{"compound": "Be1 Se1 Te4 Zn4", "space_group": "Imm2, #44", "system": "+1.5% biaxial strain in the (100) plane, other dimensions held", "method": "r²SCAN", "lowest ω_opt(Γ) (< 0 if imaginary) [cm⁻¹]": 46.22, "orientationally averaged electronic relative permittivity εr,∞": 7.419, "direction-averaged n(0)": 2.724}
{"compound": "Mo1 Te8 Ti1 W2", "space_group": "P6̄m2, #187", "system": "+1.5% uniaxial strain along [11-20]", "method": "r²SCAN+rVV10", "atomic volume [Å³/atom]": 26.4}
{"compound": "Cr1 F6 Y1", "space_group": "R3̄, #148", "method": "PBE0", "lowest ω_opt(Γ) (< 0 if imaginary) [cm⁻¹]": 16.62}
{"compound": "antiperovskite Sr₃SnO", "space_group": "Pm3̄m, #221", "method": "optB88-vdW", "remark": "doubtful: the result may have an error that comes from the set-up or the analysis", "lowest ω_opt(Γ) (< 0 if imaginary) [cm⁻¹]": 78.58}
{"compound": "Sb4Se3", "space_group": "R-3m", "system": "+2% uniaxial strain along [1-100]", "method": "r²SCAN+D3(BJ)", "lattice constant a [Å]": 4.173, "length of lattice vector c [Å]": 40.12, "ρ [g cm⁻³]": 6.035, "avg. NN distance rNN [Å]": 2.853, "minimum first-shell coordination distance d_min of Se [Å]": 2.811, "longest Se bond length in the first coordination shell [Å]": 3.003}
{"compound": "hcp In", "method": "GGA-PBEsol", "lowest ω_opt(Γ) (< 0 if imaginary) [cm⁻¹]": 37.14}
{"compound": "C5 Cr1 Si3 Ti1", "space_group": "P3m1, #156", "method": "PET-OMat-S (machine-learned potential)", "lowest ω_opt(Γ) (< 0 if imaginary) [cm⁻¹]": 94.44}
{"compound": "ThTlInF6", "space_group": "P-6", "method": "HSE06", "computed band gap [eV]": 3.45}